Compound, Symmetry, Case, Theory, Remark, Result
CoFe5, "Cmmm, orthorhombic", -, r²SCAN+DMFT at 600 K with a fixed double counting, -, thermoelectric power factor S²σ of the paramagnetic phase at 600 K from DMFT 0.0 μW/(cm K²)
OsCo, "Pmma, orthorhombic", "double counting: fixed, bands: pbesol, kelvin: 600", PBEsol+DMFT at 600 K with a fixed double counting, with mostly assumed scattering, thermoelectric power factor S²σ of the paramagnetic phase at 600 K from DMFT 0.1 μW/(cm K²); paramagnetic-state electron thermal conductivity at 600 K from dynamical mean-field theory 53.9 W/mK
L12 Ni3Ge, Pm-3m, "double counting: fixed, bands: r2scan, kelvin: 600", r²SCAN+DMFT at 600 K with a fixed double counting, with mostly assumed scattering, thermoelectric power factor S²σ of the paramagnetic phase at 600 K from DMFT 43.3 μW/(cm K²)
L10 NiFe, "P4/mmm, tetragonal", -, r²SCAN+DMFT at 600 K with a fixed double counting, -, thermoelectric power factor S²σ of the paramagnetic phase at 600 K from DMFT 0.0 μW/(cm K²)